Computed values

Calculations on an O atom (bonded to 1 In and 2 Ga; 3.82 Å from the defect) at an O vacancy holding two H (charge 0; as two H on metals; the missing O was bonded to 1 Ga and 2 Zn; nearest metals Zn at 1.7 Å, Ga at 2.2 Å, Zn at 2.6 Å, Zn at 3.3 Å and Ga at 3.7 Å) in amorphous InGaZnO4 of low density (5.53 g/cm³) with r2SCAN (remark: not checked against measurements; a learned potential made the glass; includes a lasting rearrangement of the glass; with the core hole its sign may differ) yield an initial-state O 1s core-level binding energy shift relative to the O average in the defect-free film of -0.04 eV and a change in the atom's initial-state O 1s binding energy on introducing the defect of -0.15 eV.

Calculations on an O atom (bonded to 1 Ga and 3 Zn; 3.06 Å from the defect) at interstitial H (charge -1; as a hydroxyl; nearest metals Zn at 2.5 Å, Ga at 2.5 Å, In at 2.6 Å, Zn at 2.6 Å and Zn at 2.9 Å) in amorphous In-Ga-Zn oxide (In:Ga:Zn = 1:3:6) with r2SCAN (remark: not checked against measurements; a learned potential made the glass; metals trap two of the electrons, and in HSE06 such forms are almost never as stable as charge +1; includes a lasting rearrangement of the glass; without the cell's charged background, about 0.2 eV higher per unit of positive charge; with the core hole its sign may differ) yield an initial-state O 1s core-level binding energy shift relative to the O average in the defect-free film of 0.09 eV and a change in the atom's initial-state O 1s binding energy on introducing the defect of 0.00 eV.

With r2SCAN, we obtain for an O atom (bonded to 1 In and 3 Zn; 3.10 Å from the defect) at an O vacancy (charge 0; the missing O was bonded to 1 In and 3 Zn; nearest metals In at 1.7 Å, Zn at 1.8 Å, Zn at 1.9 Å, Zn at 2.3 Å and Zn at 3.4 Å) in amorphous oxide of In and Zn in the atomic ratio 1:3 (remark: not checked against measurements; a learned potential made the glass; with the core hole its sign may differ) an initial-state O 1s core-level binding energy shift relative to the O average in the defect-free film of -0.11 eV and a change in the atom's initial-state O 1s binding energy on introducing the defect of -0.06 eV.

Calculations on an O atom (bonded to 2 In, 1 Ga and 1 Zn; 2.98 Å from the defect) at interstitial H (charge -1; as a hydroxyl; nearest metals Ga at 2.3 Å, In at 2.6 Å, In at 2.7 Å, Ga at 2.7 Å and In at 2.9 Å) in non-crystalline In–Ga–Zn oxide with [In]:[Ga]:[Zn] = 2:2:1 with r2SCAN (remark: not checked against measurements; a learned potential made the glass; the structure isn't a minimum in HSE06; metals trap two of the electrons, and in HSE06 such forms are almost never as stable as charge +1; without the cell's charged background, about 0.2 eV higher per unit of positive charge; with the core hole its sign may differ) yield an initial-state O 1s core-level binding energy shift relative to the O average in the defect-free film of 0.10 eV and a change in the atom's initial-state O 1s binding energy on introducing the defect of 0.01 eV.

Calculations on an O atom (bonded to 2 Ga and 1 Zn; 3.60 Å from the defect) at interstitial H (charge +1; as a hydroxyl; nearest metals Ga at 2.4 Å, Ga at 2.5 Å, Zn at 2.8 Å, Zn at 2.9 Å and Zn at 3.3 Å) in amorphous oxide of Ga and Zn in the atomic ratio 2:1 with r2SCAN (remark: not checked against measurements; a learned potential made the glass; includes a lasting rearrangement of the glass; without the cell's charged background, about 0.2 eV higher per unit of positive charge; with the core hole its sign may differ) yield an initial-state O 1s core-level binding energy shift relative to the O average in the defect-free film of 0.12 eV and a change in the atom's initial-state O 1s binding energy on introducing the defect of 0.27 eV.

Calculations on an O atom (neighbours Ga at 1.89 Å (which has 4 O), In at 2.12 Å (5 O), In at 2.35 Å (7 O), In at 2.48 Å (6 O); 2.51 Å from the defect) at interstitial H (charge -1; as H on metal; nearest metals In at 1.8 Å, In at 1.9 Å, Ga at 2.8 Å, Ga at 3.2 Å and In at 3.5 Å) in amorphous oxide of In and Ga in the atomic ratio 3:1 with r2SCAN (remark: not checked against measurements; a learned potential made the glass; usually not the lowest form at this charge; without the cell's charged background, about 0.2 eV higher per unit of positive charge; with the core hole its sign may differ) yield an initial-state O 1s core-level binding energy shift relative to the O average in the defect-free film of -0.02 eV and a change in the atom's initial-state O 1s binding energy on introducing the defect of -0.50 eV.

Calculations on an O atom (bonded to 2 In, 1 Ga and 1 Zn; 3.98 Å from the defect) at an O vacancy (charge 0; the missing O was bonded to 1 In and 3 Zn; nearest metals Zn at 1.5 Å, Zn at 1.7 Å, In at 1.9 Å, Zn at 2.5 Å and Zn at 3.6 Å) in amorphous In-Ga-Zn oxide (In:Ga:Zn = 1:1:4) with r2SCAN (remark: not checked against measurements; a learned potential made the glass; with the core hole its sign may differ) yield an initial-state O 1s core-level binding energy shift relative to the O average in the defect-free film of 0.43 eV and a change in the atom's initial-state O 1s binding energy on introducing the defect of -0.06 eV.

With r2SCAN, we obtain for an O atom (bonded to 2 Ga and 1 Zn; 2.47 Å from the defect) at interstitial H (charge -1; as H on metal; nearest metals Ga at 1.8 Å, In at 2.0 Å, Zn at 2.4 Å, In at 2.5 Å and Ga at 2.8 Å) in non-crystalline In–Ga–Zn oxide with [In]:[Ga]:[Zn] = 3:2:1 (remark: not checked against measurements; a learned potential made the glass; usually not the lowest form at this charge; includes a lasting rearrangement of the glass; without the cell's charged background, about 0.2 eV higher per unit of positive charge; with the core hole its sign may differ) an initial-state O 1s core-level binding energy shift relative to the O average in the defect-free film of -0.53 eV and a change in the atom's initial-state O 1s binding energy on introducing the defect of -0.15 eV.

Calculations on an O atom (bonded to 3 In and 1 Ga; to 2 In and 1 Ga without the defect; 3.37 Å from the defect) at an O vacancy holding one H (charge -1; as H on metal; the missing O was bonded to 1 In, 1 Ga and 1 Zn; nearest metals In at 2.2 Å, In at 2.6 Å, Ga at 3.3 Å, Zn at 3.6 Å and Ga at 3.8 Å) in non-crystalline In–Ga–Zn oxide with [In]:[Ga]:[Zn] = 2:1:1 with r2SCAN (remark: not checked against measurements; a learned potential made the glass; it may ionize in a larger cell; metals trap two of the electrons, and in HSE06 such forms are almost never as stable as charge +1; includes a lasting rearrangement of the glass; without the cell's charged background, about 0.2 eV higher per unit of positive charge; with the core hole its sign may differ) yield an initial-state O 1s core-level binding energy shift relative to the O average in the defect-free film of -0.01 eV and a change in the atom's initial-state O 1s binding energy on introducing the defect of 0.28 eV.

Calculations on an O atom (bonded to 1 In and 3 Zn; 2.84 Å from the defect) at an O vacancy holding one H (charge +1; as H on metal; the missing O was bonded to 2 In and 1 Zn; nearest metals Zn at 1.8 Å, In at 2.0 Å, In at 2.3 Å, In at 3.3 Å and Zn at 3.5 Å) in non-crystalline In–Ga–Zn oxide with [In]:[Ga]:[Zn] = 2:1:3 with r2SCAN (remark: not checked against measurements; a learned potential made the glass; without the cell's charged background, about 0.2 eV higher per unit of positive charge; with the core hole its sign may differ) yield an initial-state O 1s core-level binding energy shift relative to the O average in the defect-free film of 0.69 eV and a change in the atom's initial-state O 1s binding energy on introducing the defect of 0.12 eV.

Calculations on an O atom (bonded to 2 Ga and 1 Zn; 3.50 Å from the defect) at interstitial H (charge +1; as a hydroxyl; nearest metals Ga at 2.5 Å, Zn at 2.6 Å, Ga at 2.8 Å, Ga at 3.4 Å and Zn at 3.5 Å) in amorphous Ga-Zn oxide (Ga:Zn = 5:1) with r2SCAN (remark: not checked against measurements; a learned potential made the glass; includes a lasting rearrangement of the glass; without the cell's charged background, about 0.2 eV higher per unit of positive charge; with the core hole its sign may differ) yield an initial-state O 1s core-level binding energy shift relative to the O average in the defect-free film of -0.26 eV and a change in the atom's initial-state O 1s binding energy on introducing the defect of 0.01 eV.

With r2SCAN, we obtain for an O atom (bonded to 1 In, 1 Ga and 1 Zn; 3.24 Å from the defect) at an O vacancy holding one H (charge -1; as H on metal; the missing O was bonded to 2 In, 1 Ga and 1 Zn; nearest metals Zn at 1.9 Å, In at 2.0 Å, In at 2.5 Å, Ga at 2.6 Å and Zn at 3.2 Å) in non-crystalline In–Ga–Zn oxide with [In]:[Ga]:[Zn] = 2:1:2 (remark: not checked against measurements; a learned potential made the glass; metals trap two of the electrons, and in HSE06 such forms are almost never as stable as charge +1; without the cell's charged background, about 0.2 eV higher per unit of positive charge; with the core hole its sign may differ) an initial-state O 1s core-level binding energy shift relative to the O average in the defect-free film of 0.04 eV and a change in the atom's initial-state O 1s binding energy on introducing the defect of 0.01 eV.

Calculations on an O atom (bonded to 3 In and 1 Zn; to 4 In and 1 Zn without the defect; 3.54 Å from the defect) at an O vacancy (charge 0; the missing O was bonded to 4 In; nearest metals In at 1.5 Å, In at 2.1 Å, In at 2.2 Å, In at 2.6 Å and Zn at 3.7 Å) in non-crystalline In–Ga–Zn oxide with [In]:[Ga]:[Zn] = 5:1:6 with r2SCAN (remark: not checked against measurements; a learned potential made the glass; with the core hole its sign may differ) yield an initial-state O 1s core-level binding energy shift relative to the O average in the defect-free film of -0.22 eV and a change in the atom's initial-state O 1s binding energy on introducing the defect of -0.25 eV.

With r2SCAN, we obtain for an O atom (bonded to 1 In, 1 Ga and 2 Zn; 2.55 Å from the defect) at interstitial H (charge -1; as H on metal; nearest metals Zn at 1.7 Å, Ga at 1.9 Å, Ga at 2.5 Å, Ga at 2.8 Å and Zn at 3.1 Å) in non-crystalline In–Ga–Zn oxide with [In]:[Ga]:[Zn] = 1:2:1 (remark: not checked against measurements; a learned potential made the glass; usually not the lowest form at this charge; includes a lasting rearrangement of the glass; without the cell's charged background, about 0.2 eV higher per unit of positive charge; with the core hole its sign may differ) an initial-state O 1s core-level binding energy shift relative to the O average in the defect-free film of 0.07 eV and a change in the atom's initial-state O 1s binding energy on introducing the defect of -0.14 eV.

Calculations on an O atom (bonded to 1 Ga and 2 Zn; to 1 In, 1 Ga and 2 Zn without the defect; 2.75 Å from the defect) at an O vacancy holding one H (charge +1; as H on metal; the missing O was bonded to 3 In and 1 Zn; nearest metals Zn at 1.9 Å, In at 2.2 Å, In at 2.3 Å, In at 2.7 Å and Zn at 3.6 Å) in non-crystalline In–Ga–Zn oxide with [In]:[Ga]:[Zn] = 1:1:2 with r2SCAN (remark: not checked against measurements; a learned potential made the glass; includes a lasting rearrangement of the glass; without the cell's charged background, about 0.2 eV higher per unit of positive charge; with the core hole its sign may differ) yield an initial-state O 1s core-level binding energy shift relative to the O average in the defect-free film of 0.34 eV and a change in the atom's initial-state O 1s binding energy on introducing the defect of 0.08 eV.

With r2SCAN, we obtain for an O atom (neighbours Ga at 1.86 Å (which has 5 O), In at 2.10 Å (5 O), In at 2.17 Å (6 O), Ga at 2.31 Å (5 O)) in amorphous oxide of In and Ga in the atomic ratio 1:1 (defect-free, quenched sample 2) (remark: not checked against measurements; a learned potential made the glass) an initial-state O 1s core-level binding energy shift relative to the O average in the defect-free film of 0.08 eV.

With r2SCAN, we obtain for an O atom (bonded to 3 In and 1 Zn; 2.86 Å from the defect) at interstitial H (charge -1; as a hydroxyl; nearest metals Zn at 2.4 Å, Zn at 2.6 Å, Ga at 2.7 Å, In at 2.8 Å and In at 2.8 Å) in non-crystalline In–Ga–Zn oxide with [In]:[Ga]:[Zn] = 4:2:3 (remark: not checked against measurements; a learned potential made the glass; metals trap two of the electrons, and in HSE06 such forms are almost never as stable as charge +1; without the cell's charged background, about 0.2 eV higher per unit of positive charge; with the core hole its sign may differ) an initial-state O 1s core-level binding energy shift relative to the O average in the defect-free film of 0.77 eV and a change in the atom's initial-state O 1s binding energy on introducing the defect of 0.05 eV.

With r2SCAN, we obtain for an O atom (bonded to 4 Ga; 3.23 Å from the defect) at an O vacancy (charge 0; the missing O was bonded to 3 Ga; nearest metals Ga at 1.5 Å, Ga at 1.7 Å, Ga at 2.3 Å, Ga at 3.1 Å and Zn at 3.1 Å) in amorphous In-Ga-Zn oxide (In:Ga:Zn = 1:4:1) (remark: not checked against measurements; a learned potential made the glass; with the core hole its sign may differ) an initial-state O 1s core-level binding energy shift relative to the O average in the defect-free film of 0.09 eV and a change in the atom's initial-state O 1s binding energy on introducing the defect of -0.03 eV.

Calculations on an O atom (bonded to 1 In and 3 Zn; 3.50 Å from the defect) at an O vacancy holding two H (charge 0; as two H on metals; the missing O was bonded to 3 In; nearest metals In at 2.0 Å, In at 2.3 Å, In at 2.8 Å, Zn at 3.5 Å and Zn at 3.6 Å) in amorphous In-Zn oxide (In:Zn = 1:5) with r2SCAN (remark: not checked against measurements; a learned potential made the glass; with the core hole its sign may differ) yield an initial-state O 1s core-level binding energy shift relative to the O average in the defect-free film of 0.27 eV and a change in the atom's initial-state O 1s binding energy on introducing the defect of 0.00 eV.

Calculations on an O atom (bonded to 4 In; 3.42 Å from the defect) at an O vacancy (charge 0; the missing O was bonded to 3 In; nearest metals In at 1.5 Å, In at 1.9 Å, In at 2.9 Å, In at 3.5 Å and In at 3.7 Å) in non-crystalline In–Ga–Zn oxide with [In]:[Ga]:[Zn] = 4:1:1 with r2SCAN (remark: not checked against measurements; a learned potential made the glass; the structure isn't a minimum in HSE06; with the core hole its sign may differ) yield an initial-state O 1s core-level binding energy shift relative to the O average in the defect-free film of 0.67 eV and a change in the atom's initial-state O 1s binding energy on introducing the defect of -0.05 eV.

Calculations on an O atom (bonded to 3 Ga; 2.92 Å from the defect) at interstitial H (charge -1; as H on metal; nearest metals Ga at 1.7 Å, Ga at 1.8 Å, Ga at 2.6 Å, Ga at 3.2 Å and Ga at 3.4 Å) in amorphous Ga$_2$O$_3$ (a-Ga$_2$O$_3$) with r2SCAN (remark: not checked against measurements; a learned potential made the glass; usually not the lowest form at this charge; without the cell's charged background, about 0.2 eV higher per unit of positive charge; with the core hole its sign may differ) yield an initial-state O 1s core-level binding energy shift relative to the O average in the defect-free film of -0.21 eV and a change in the atom's initial-state O 1s binding energy on introducing the defect of -0.03 eV.

Calculations on an O atom (bonded to 2 Ga and 1 Zn; 2.71 Å from the defect) at interstitial H (charge +1; as a hydroxyl; nearest metals Zn at 2.3 Å, Zn at 2.4 Å, Zn at 2.5 Å, Zn at 2.8 Å and Zn at 3.2 Å) in amorphous oxide of Ga and Zn in the atomic ratio 1:1 with r2SCAN (remark: not checked against measurements; a learned potential made the glass; without the cell's charged background, about 0.2 eV higher per unit of positive charge; with the core hole its sign may differ) yield an initial-state O 1s core-level binding energy shift relative to the O average in the defect-free film of 0.40 eV and a change in the atom's initial-state O 1s binding energy on introducing the defect of 0.13 eV.

Calculations on an O atom (bonded to 2 Ga and 1 Zn; 2.67 Å from the defect) at an O vacancy holding one H (charge -1; as H on metal; the missing O was bonded to 2 In and 1 Ga; nearest metals In at 1.4 Å, In at 1.8 Å, Ga at 2.3 Å, Zn at 3.4 Å and Zn at 3.4 Å) in non-crystalline In–Ga–Zn oxide with [In]:[Ga]:[Zn] = 1:3:2 with r2SCAN (remark: not checked against measurements; a learned potential made the glass; metals trap two of the electrons, and in HSE06 such forms are almost never as stable as charge +1; without the cell's charged background, about 0.2 eV higher per unit of positive charge; with the core hole its sign may differ) yield an initial-state O 1s core-level binding energy shift relative to the O average in the defect-free film of -0.14 eV and a change in the atom's initial-state O 1s binding energy on introducing the defect of 0.10 eV.

With r2SCAN, we obtain for an O atom (bonded to 3 In and 1 Zn; 1.88 Å from the defect) at an O vacancy (charge +2; the missing O was bonded to 2 In, 1 Ga and 1 Zn; nearest metals Zn at 1.9 Å, In at 2.3 Å, In at 2.5 Å, Ga at 2.5 Å and Ga at 3.6 Å) in non-crystalline In–Ga–Zn oxide with [In]:[Ga]:[Zn] = 10:1:1 (remark: not checked against measurements; a learned potential made the glass; without the cell's charged background, about 0.2 eV higher per unit of positive charge; with the core hole its sign may differ) an initial-state O 1s core-level binding energy shift relative to the O average in the defect-free film of 0.60 eV and a change in the atom's initial-state O 1s binding energy on introducing the defect of 0.44 eV.